Computed values

LaLuO₃ (lanthanum lutetium oxide), (11-20) film, roughly 8 angstroms thick, using the ordered phase's crystallographic axes, outermost lanthanum atoms replaced by yttrium by PBE => ionisation energy 4.43 eV
orthorhombic Fe₂NiPt (#65), V_{Pt}⁰, 32-site supercell by PBEsol => density of states N(E) averaged over approximately EF ± 0.4 eV 0.841 states/eV per atom, spin polarisation of the electronic states near the Fermi level -40.33 %, total spin moment per cell 51.44 Bohr magnetons, maximum site-projected spin moment 2.760 Bohr magnetons